First-principles data

Compound; Case; Theory; Remark; Result
bare Mo(110) slab; "MoO2Cl2 adsorbed on a full inhibitor layer of (diethylamino)trimethylsilane (bound by SiMe3(NEt2) → C4H10N* + SiC3H9*; 1.3 per nm²), 1.54 nm² surface unit cell, gas-phase pressure of 10 Pa"; transition-state theory on r2SCAN+rVV10; "not checked against measurements; with estimated vibrations"; base-10 logarithm of the equilibrium fractional coverage of the intact adsorbate at 400 °C, without reactions -4.2
amorphous HfO2 with 6.7 OH/nm²; "tricarbonyl(trimethylenemethane)ruthenium adsorbed on a full inhibitor layer of trimethoxy(propyl)silane (bound by Si(nPr)(OMe)3 + H* → SiC5H13O2* + CH4O; 2.5 per nm²), less one molecule per cell,, 1.19 nm² surface unit cell, gas-phase pressure of 10 Pa"; transition-state theory on r2SCAN+rVV10; "not checked against measurements; one patch of a glass that a learned potential made; with estimated vibrations"; base-10 logarithm of the equilibrium fractional coverage of the intact adsorbate at 250 °C, without reactions -7.7
bare W(110); "tetrakis(dimethylamido)hafnium adsorbed on a full inhibitor layer of 2,2,6,6-tetramethyl-3,5-heptanedione (enol) (bound by Hthd → C11H19O2* + ½ H2; 1.3 per nm²), 1.48 nm² cell, gas at 10 Pa"; transition-state theory on r2SCAN+rVV10; "not checked against measurements; with estimated vibrations"; base-10 logarithm of the equilibrium fractional coverage of the intact adsorbate at 250 °C, without reactions -7.2
amorphous Al2O3 with 7.2 OH/nm²; "MoCl5 adsorbed on a full inhibitor layer of acetic acid (bound by AcOH + OH* → C2H3O2* + H2O; 5.4 per nm²), 1.11 nm² surface unit cell, gas-phase pressure of 10 Pa"; transition-state theory on optB88-vdW//r2SCAN+rVV10; "not checked against measurements; one patch of a glass that a learned potential made; the reference layer relaxed to a lower form; the slab has a lower form; with estimated vibrations"; base-10 logarithm of the equilibrium fractional coverage of the intact adsorbate at 400 °C, without reactions -6.8
amorphous SiO2 with 4.1 OH/nm²; "tetrakis(dimethylamido)zirconium adsorbed on a full inhibitor layer of bis(dimethylamino)dimethylsilane (bound by SiMe2(NMe2)2 + H* → SiC4H12N* + C2H7N; 2.1 per nm²), 1.45 nm² surface unit cell, gas-phase pressure of 10 Pa"; transition-state theory on ωB97M-V//r2SCAN+rVV10; "not checked against measurements; one patch of a glass that a learned potential made; the slab has a lower form; with estimated vibrations"; base-10 logarithm of the equilibrium fractional coverage of the intact adsorbate at 250 °C, without reactions -8.1
bare Ru(0001) slab; "dichlorobis(cyclopentadienyl)hafnium adsorbed on a full inhibitor layer of bis(dimethylamino)dimethylsilane (bound by SiMe2(NMe2)2 → SiC6H17N2* + ½ H2; 1.9 per nm²), 1.57 nm² surface unit cell, gas-phase pressure of 10 Pa"; transition-state theory on r2SCAN+rVV10; "not checked against measurements; with estimated vibrations"; base-10 logarithm of the equilibrium fractional coverage of the intact adsorbate at 250 °C, without reactions -8.4
bare Cu(111) slab; "tricarbonyl(2,3-dimethylbutadiene)ruthenium adsorbed on a full inhibitor layer of butanethiol (bound by BuSH → C4H9S* + ½ H2; 6.1 per nm²), less one molecule per cell,, 1.48 nm² surface unit cell, gas-phase pressure of 10 Pa"; transition-state theory on r2SCAN+rVV10; "not checked against measurements; with estimated vibrations"; base-10 logarithm of the equilibrium fractional coverage of the intact adsorbate at 250 °C, without reactions -9.5
amorphous Si3N4 with 4.3 NH2 and 4.3 NH per nm²; "Mo(CO)6 adsorbed on a full inhibitor layer of butanoic acid (bound by nPrCOOH + NH2* → C4H7O2* + NH3; 4.3 per nm²), less one molecule per cell,, 1.16 nm² cell, gas at 10 Pa"; transition-state theory on optB88-vdW//r2SCAN+rVV10; "not checked against measurements; one patch of a glass that a learned potential made; the slab has a lower form; with estimated vibrations"; base-10 logarithm of the equilibrium fractional coverage of the intact adsorbate at 250 °C, without reactions -5.5